compound & system & method & remark & result \\
\hline
surface-bound NH$_{2}$ on the mixed Al/Ru-terminated (110) plane of RuAl & slab area 1.01 × 10⁻¹⁴ cm² per cell & r2SCAN+rVV10//rev-vdW-DF2 & not checked against measurements; the slab's lower magnetic state isn't used & average formation energy per adsorbate with respect to NH$_{3}$ and H$_{2}$ gases, 1.0 adsorbates/nm² -0.73 eV; average formation energy per adsorbate with respect to NH$_{3}$ and H$_{2}$ gases, 3.9 adsorbates/nm² -0.61 eV; average formation energy per adsorbate with respect to NH$_{3}$ and H$_{2}$ gases, 5.9 adsorbates/nm² -0.57 eV; average formation energy per adsorbate with respect to NH$_{3}$ and H$_{2}$ gases, 7.9 adsorbates/nm² -0.52 eV; average formation energy per adsorbate with respect to NH$_{3}$ and H$_{2}$ gases, 9.9 adsorbates/nm² -0.47 eV; average formation energy per adsorbate with respect to NH$_{3}$ and H$_{2}$ gases, 11.8 adsorbates/nm² -0.43 eV \\
an adlayer of MeCp on Ir(100) & 1.86 nm² cell & r2SCAN+rVV10//rev-vdW-DF2 & not checked against measurements; a forced packing, past saturation & average formation energy per adsorbate with respect to CH$_{4}$ and H$_{2}$ gases, 3.2 adsorbates/nm² 4.71 eV \\
CN/θ-CuAl$_{2}$(101) (Al/Cu-terminated) & slab area 1.41 × 10⁻¹⁴ cm² per cell & RPBE//rev-vdW-DF2 & not checked against measurements; the surface itself rearranges; at best metastable in rev-vdW-DF2; may be far too high, as forms that rebuild the surface were set aside & ΔE$_{f}$ per adsorbate at θ = 7.8 nm⁻² (ref. CH$_{4}$(g), NH$_{3}$(g), H$_{2}$(g)) 2.98 eV; ΔE$_{f}$ per adsorbate at θ = 8.5 nm⁻² (ref. CH$_{4}$(g), NH$_{3}$(g), H$_{2}$(g)) 3.09 eV \\
Cl adatoms on Al-terminated D023-ZrAl$_{3}$(110) & slab area 1.47 × 10⁻¹⁴ cm² per cell & optB88-vdW//rev-vdW-DF2 & not checked against measurements; the surface itself rearranges; at best metastable in rev-vdW-DF2; may be far too high, as forms that rebuild the surface were set aside & adlayer formation energy per adsorbate at 11.6/nm², with gas-phase Cl$_{2}$ as the reference state -2.09 eV \\
F atoms adsorbed on the η2-phase CuAl (001) surface, Al/Cu-terminated, in the b < c < a cell setting & slab area 1.23 × 10⁻¹⁴ cm² per cell & optB88-vdW//rev-vdW-DF2 & not checked against measurements; the surface itself rearranges; at best metastable in rev-vdW-DF2; may be far too high, as forms that rebuild the surface were set aside & adlayer formation energy per adsorbate at 10.6/nm², with gas-phase F$_{2}$ as the reference state -4.44 eV; adlayer formation energy per adsorbate at 13.0/nm², with gas-phase F$_{2}$ as the reference state -4.34 eV \\